According to r²SCAN, BaCuIrZn (R3m) has an intensity reflection coefficient at 450 nm of 53 %, an intensity reflection coefficient at 550 nm of 54 %, an intensity reflection coefficient at 633 nm of 53 % and an intensity reflection coefficient at 650 nm of 53 %.

At the r²SCAN level, Nb4S8Sb (P63/mmc) shows a 4d-projected electron count per Nb site in the occupied bands of 4.1, a 5s-projected electron count per Sb site in the occupied bands of 1.9, a centroid of the occupied Sb 5s PDOS (EF = 0) of -8.78 eV, a 5p-projected electron count per Sb site in the occupied bands of 2.2, a 3p-projected electron count per S site in the occupied bands of 4.4 and a centroid of the occupied S 3p PDOS (EF = 0) of -3.72 eV.